First-principles data

Mn_3 on θ-TaN(0001) terminated by 1 ML NH at the next N sites, most stable isomer lying flat on the surface | PBEsol (remark: an idealized termination) | shortest Mn-Mn internuclear distance in the cluster 2.21 Å | shortest bond length to surface N 1.92 Å | net Bader charge of the cluster 1.36 e | Hirshfeld net spin population N↑ − N↓ of the cluster 3.4 μB | E_adh (vs. isolated cluster at its as-adsorbed geometry, positive if bound) 6.91 eV